DFT results

The initial uptake of bis(tert-butylimido)bis(dimethylamido)molybdenum after the inhibitor (dimethylamino)trimethylsilane (100 Pa; a layer with a one-molecule gap in each cell wherever it stays) on bare TiN(100) versus amorphous SiO2 with 4.1 OH per nm² (precursor at 10 Pa) was studied in transition-state theory on rev-vdW-DF2//r²SCAN+rVV10 (no better than guessing on published processes) (remark: this method missed its lab check on sticking probabilities; first steps on ideal surfaces, not a film's selectivity; one patch of a glass that a learned potential made; the slab has a lower form; this approach missed its lab check on selectivity; uptake on SiO2 is rough; uptake on TiN(100) may be too high), where its orders of magnitude in uptake-rate ratio, TiN(100) over SiO2, at 150 °C equals 4.9 and its orders of magnitude in uptake-rate ratio, TiN(100) over SiO2, at 250 °C equals 5.6.